decomposition of surface-bound CH2CCH2 to surface-bound CH2CCH and hydrogen adatom on Cu(111) by rev-vdW-DF2 (remark: not checked against measurements) => surface reaction energy ΔE, each adsorbate in its own cell 0.16 eV
TiN(111) ending in a complete oxygen layer at the would-be nitrogen sites, with every third O atom bonded to H, reaction O-H* + HfCp(OMe)3 → O-Hf(C5H5)(OMe)2* + MeOH (with further changes of bonds; HfCp(OMe)3 = (cyclopentadienyl)trimethoxohafnium), surface cell area 0.93 nm² by RPBE//r2SCAN+rVV10 (remark: not checked against measurements) => reaction energy from the separated reactants to the adsorbed products 0.59 eV
the reaction CHCHCHC* → CHCHC* + CH* on Si-terminated Mo3Si(110) by RPBE//rev-vdW-DF2 (remark: not checked against measurements) => surface reaction energy ΔE, each adsorbate in its own cell 0.12 eV
bare Ru(0001), reaction Ru(dmbd)(CO)3 → Ru(dmbd)(CO)2* + CO* (Ru(dmbd)(CO)3 = tricarbonyl(2,3-dimethylbutadiene)ruthenium), 1.01 nm² cell by RPBE//r2SCAN+rVV10 (remark: not checked against measurements) => energy change from isolated reactants to adsorbed products, surface annealed -1.53 eV
reaction TiCp2* → Ti(cyclo[CCHCHCHCH])(Cp)* + H* on Si-terminated C54-TiSi2(111) by optB88-vdW//rev-vdW-DF2 (remark: this method puts whole depositions too far uphill) => surface reaction energy ΔE, each adsorbate in its own cell -0.53 eV
bare (110) face of tungsten, reaction MoOCl4 → MoOCl3* + Cl* at a full inhibitor layer of acetic acid (bound by AcOH → C2H3O2* + ½ H2; 7.4 per nm²), surface cell area 1.48 nm² by rev-vdW-DF2//r2SCAN+rVV10 (remark: not checked against measurements; the inhibitors move aside, over an unknown barrier) => reaction energy from the separated reactants to the adsorbed products -0.69 eV
decomposition of surface-bound CH3CH2C(O)CHCCHCH to surface-bound CH3CH2C(O)CHCCHC and hydrogen adatom on Ir(211) by optB88-vdW//rev-vdW-DF2 (remark: not checked against measurements) => surface reaction energy ΔE, each adsorbate in its own cell -0.16 eV
the reaction N2* → 2 N* on Mo/N-terminated β-Mo2N(001) by optB88-vdW//rev-vdW-DF2 (remark: not checked against measurements) => surface reaction energy ΔE, each adsorbate in its own cell -1.17 eV